Crystal & System & Method & Remark & Log10 of the uptake rate on W(110) over that on Si3N4 (150 °C) \\
\hline
clean W(110) vs. a-Si3N4 bearing 4.3 NH2/nm² and 4.3 NH/nm² & initial uptake of bis(cyclopentadienyl)dimethylhafnium after the inhibitor trimethoxy(propyl)silane (100 Pa; a layer with a one-molecule gap in each cell wherever it stays), gas-phase precursor at a pressure of 10 Pa & transition-state theory on optB88-vdW//r2SCAN+rVV10 (no better than guessing on published processes) & r2SCAN+rVV10 missed its lab check on sticking probabilities; first steps on ideal surfaces, not a film's selectivity; one patch of a glass that a learned potential made; the slab has a lower form; this approach missed its lab check on selectivity & 7.0 \\